crystal	symmetry	case	functional	remark	result
monoclinic In3Cu5O4	Pm	pressurized to 1.5 GPa	DFT-PBE	-	density 6.288 g/cm³; average distance from each atom to its closest neighbor 1.967 angstrom; minimum first-shell distance around Cu 1.832 angstrom; maximum distance from Cu to its first-shell neighbors 1.958 angstrom; relative volume variation -8.850 %
tetragonal ordered ZnS0.5Se0.5	P-4m2	-	revPBE	without LO-TO splitting	highest phonon wavenumber at q = 0 (without LO–TO splitting) 263 cm⁻¹